gaseous Mo(vtms)(CO)5, name: pentacarbonyl(vinyltrimethylsilane)molybdenum by B2GP-PLYP-D3(BJ)//ωB97X-D3(BJ) (remark: not checked against measurements) => vertical ionization energy 8.04 eV, adiabatic ionization energy 7.82 eV, adiabatic electron affinity (the anion is in loosely held pieces) 0.81 eV, anion vertical detachment energy (the anion is in loosely held pieces) 2.06 eV
gaseous Y(allyl)3, name: tris(allyl)yttrium by ωB97M-V//ωB97X-D3(BJ) (remark: not checked against measurements) => vertical ionization energy 7.55 eV, adiabatic ionization energy 7.09 eV, adiabatic electron affinity 0.26 eV, anion vertical detachment energy 0.39 eV
gaseous Se(NHMe)(NEtMe), name: (ethylmethylamido)(methylamido)selenium by ωB97M-V//ωB97X-D3(BJ) (remark: not checked against measurements) => vertical ionization energy 8.22 eV
gaseous TiCl3(Me-amd), name: trichloro(N,N'-dimethylacetamidinato)titanium by B2GP-PLYP-D3(BJ)//ωB97X-D3(BJ) (remark: not checked against measurements) => vertical ionization energy 8.77 eV, adiabatic ionization energy 8.22 eV, vertical electron affinity 1.37 eV, adiabatic electron affinity 1.90 eV, anion vertical detachment energy 2.34 eV
gaseous TeMe(NiPr2), name: (diisopropylamido)(methyl)tellurium by PBE0-D3(BJ)//ωB97X-D3(BJ) (remark: not checked against measurements) => vertical ionization energy 7.46 eV, adiabatic electron affinity (the anion is in loosely held pieces) 0.41 eV, anion vertical detachment energy (the anion is in loosely held pieces) 1.95 eV
gaseous Pd(OH)(Me-amd), name: (N,N'-dimethylacetamidinato)(hydroxo)palladium by PBE0-D3(BJ)//ωB97X-D3(BJ) (remark: not checked against measurements) => vertical ionization energy 7.82 eV, adiabatic ionization energy 7.40 eV, vertical electron affinity 0.54 eV, adiabatic electron affinity 1.28 eV, anion vertical detachment energy 2.29 eV
gaseous W(CO)3(N2), name: tricarbonyl(dinitrogen)tungsten by CCSD(T)//ωB97X-D3(BJ) (remark: not checked against measurements) => vertical ionization energy 8.00 eV, adiabatic ionization energy 7.92 eV, vertical electron affinity 1.63 eV, adiabatic electron affinity 1.72 eV, anion vertical detachment energy 2.13 eV
gaseous As(OH)(OiPr)2, name: hydroxydiisopropoxyarsine by r2SCAN-D4//ωB97X-D3(BJ) (remark: not checked against measurements) => vertical ionization energy 9.11 eV, adiabatic ionization energy 8.55 eV, adiabatic electron affinity (the anion is in loosely held pieces) 0.52 eV, anion vertical detachment energy (the anion is in loosely held pieces) 1.80 eV